According to RPBE, cubic Co<sub>7</sub>Fe<sub>9</sub>(211) surface (Pm-3m) has a surface energy σ of 2.33 J m⁻².
According to DFT-r2SCAN, the (100) surface of Y2MgSe4 (Fd-3m) has a surface energy σ of 0.53 J m⁻².
According to DFT-r2SCAN, tetragonal AsHgLiO<sub>4</sub>(101) surface (I-4) (remark: may be polar) has a surface energy σ of 0.47 J m⁻².
At the DFT-r2SCAN level, double perovskite GdO<sub>6</sub>RuSr<sub>2</sub>(11-1) surface shows a surface energy σ of 1.15 J m⁻².
According to r2SCAN+rVV10, hexagonal In<sub>3</sub>Sb<sub>3</sub>Tb<sub>10</sub>(10-12) surface (P-62m) has a surface energy σ of 1.21 J m⁻².
According to r2SCAN+rVV10, monoclinic Hf<sub>5</sub>N<sub>4</sub>Zr(001) surface (C2/m) has a surface energy σ of 2.64 J m⁻².
At the DFT-r2SCAN level, orthorhombic C<sub>2</sub>TaV<sub>3</sub>(001) surface (Imma) shows a surface energy σ of 3.19 J m⁻².
At the DFT-r2SCAN level, the (114) surface of MnMoN2 (Pbcm) shows a surface energy σ of 2.27 J m⁻².
According to r2SCAN+rVV10, monoclinic In<sub>3</sub>SbTe<sub>3</sub>(310) surface (Cm) has a surface energy σ of 0.48 J m⁻².
At the DFT-r2SCAN level, tetragonal O<sub>4</sub>SbV(101) surface (I4<sub>1</sub>md) shows a surface energy σ of 0.75 J m⁻².
At the r2SCAN+rVV10 level, monoclinic Se<sub>4</sub>Te(001) surface (Cc) (remark: may be polar) shows a surface energy σ of 0.26 J m⁻².
According to DFT-r2SCAN, the (010) surface of ZrMo2O8 (Pmn21) has a surface energy σ of 0.61 J m⁻².